compound & space group & system & functional & remark & result \\
\hline
galena (lead sulfide) & - & substitutional Si impurity at the S site, under the most favourable growth conditions for the dopant, Δμ_Si = 0 eV and Δμ_S = -1.34 eV relative to the elemental phases & r²SCAN+rVV10 with HSE06 band edges & not checked against measurements & formation energy with Fermi level at valence band top (charge -1) 2.58 eV; formation energy with Fermi level at valence band top (charge -2) 2.74 eV; formation energy with Fermi level in mid gap 1.93 eV \\
gallium antimonide (GaSb) & - & substitutional Pb impurity at the Ga site & r²SCAN+rVV10 & - & unpaired electrons (charge +1) 0.0; unpaired electrons (charge 0) 1; local moment on the Pb atom (charge 0, in its PAW sphere) 0.05 μB \\
bare Al(111) substrate & - & ordered monolayer of the phosphonic acid C8H19O3P (R-PO(OH)2 → RPO3H* + ½ H2, R = octyl), 1-molecule cell, 3.63 molecules/nm² & rev-vdW-DF2 & not checked against measurements; a thicker slab binds a little more weakly & reaction energy per molecule (from the uncoated surface and the gas, negative if favourable) -3.10 eV; reaction energy per area (from the uncoated surface and the gas, negative if favourable) -11.2 eV/nm² \\
tungsten (W) & Pm$\bar{3}$n, No. 223 & Ca diffusion via vacancies, substitutional on the W site, paired with V_W & RPBE on r²SCAN geometries & the same calculation in r2SCAN missed its lab check on differences between solutes & activation energy of diffusion with equilibrium vacancies 5.47 eV; activation energy of diffusion at a fixed vacancy concentration 2.00 eV \\
the reaction CH3OH* → CH3O* + H* on Ru(0001) precovered with 3.1 Me-amd per nm² & - & 1.59 nm² cell, Me-amd: N,N'-dimethylacetamidinate & rev-vdW-DF2 & - & O-H distance in the transition state (breaking bond) 1.38 Å; magnitude of the transition state's imaginary frequency (rigid slab) 1126 cm-1; net Bader charge on the adsorbate in the transition state -0.40 e; zero-point correction to the forward barrier -0.18 eV \\
carbon-depositing step CCCC* → CCC* + C* on mixed aluminum/cobalt-terminated CoAl(110) & - & - & RPBE//rev-vdW-DF2 & not checked against measurements; the program warned about an electronic state & reaction energy (each species adsorbed separately) 0.09 eV \\
gallium phosphide (GaP) & - & P vacancy defect paired with a substitutional Mg impurity at the Ga site, charge -1, spin 1/2, about Cs symmetry, nucleus: Ga with 3 P at 2.38 to 2.46 Å, 3.62 Å from the atom with the most spin, mean of 2 alike & HSE06 & the isotropic part lacks core polarization & isotropic ⁶⁹Ga hyperfine coupling a 348 MHz; axial ⁶⁹Ga hyperfine coupling b (A∥ = a + 2b) 11.0 MHz \\
wurtzite AlN & P63mc & Au on Al's site, charge -1, spin 1/2, about C3v symmetry, nucleus: N with 4 Al at 1.88 to 1.91 Å, 4.78 Å from the atom with the most spin, mean of 3 alike & r²SCAN on HSE06 geometries & - & quadrupole coupling eQVzz/h of ¹⁴N -0.13 MHz; net spin on the atom (in its Voronoi cell) 0.016 electrons \\
WF$_{6}$ on fluorinated α-Al$_{2}$O$_{3}$(1$\bar{1}$02) with 8.2 nm⁻² terminal F and 8.2 nm⁻² bridging F & - & coverage 0.82 × 10¹⁴ cm⁻², molecular state & r²SCAN+rVV10 & not checked against measurements; the surface is metastable, as it has a lower form; a bond of the surface opens & adsorption energy (negative if bound) -0.99 eV \\
oxidative attack of aqueous HO$_{2}$⁻ on the Ga–As bond of the Ga(OH)$_{2}$(H$_{2}$O)–AsH$_{2}$ cluster model of GaAs & - & 3 more waters included explicitly, 1 mol dm⁻³ etchant, oxidation proceeds stepwise & ωB97M-V/C-PCM//B3LYP-D4 & this method missed its lab check; includes the metal's uptake of water; the metal may hold too few waters & Gibbs energy of the first intermediate relative to the separated reactants (with the bond whole and no new group other than water on the metal after the oxidant has split, 25 °C) -255.5 kJ/mol; Gibbs energy of the second transition state relative to the separated reactants (H transfer, 25 °C) -216.4 kJ/mol; Gibbs energy of the second intermediate relative to the separated reactants (with the bond whole and no new group other than water on the metal after the oxidant has split, 25 °C) -282.8 kJ/mol; Gibbs energy of the third transition state relative to the separated reactants (Ga-O forms, 25 °C) -258.0 kJ/mol; Gibbs energy of the third intermediate relative to the separated reactants (with the bond whole and a new group other than water on the metal after the oxidant has split, 25 °C) -263.4 kJ/mol \\
the reaction Hf(CH3)2(NH3)Cp2* → Hf(CH3)2Cp2* + NH3* on Hf/N-terminated HfN(100) & - & - & r²SCAN+rVV10//rev-vdW-DF2 & this method puts whole depositions too far uphill; an adsorbate's ring lies on the surface, and has nearly left its metal; an adsorbed state has a lower form, perhaps behind a barrier & reaction energy (each species adsorbed separately) 1.00 eV \\
a-In-Ga-O (cation ratio In:Ga = 2:1) & - & In atom (bonded to 6 O; to 5 O without the defect; 3.84 Å from the defect) at an O vacancy holding one H (charge -1; as H on metal; the missing O was bonded to 1 In and 2 Ga; nearest metals Ga at 1.8 Å, Ga at 2.0 Å, In at 2.4 Å, Ga at 2.8 Å and In at 3.1 Å) & r²SCAN & such values missed their lab check, which had only other elements; a learned potential made the glass; it may ionize in a larger cell; metals trap two of the electrons, and in HSE06 such forms are almost never as stable as charge +1 & quadrupole coupling C_Q of ¹¹⁵In 307 MHz; field-gradient asymmetry η 0.36 \\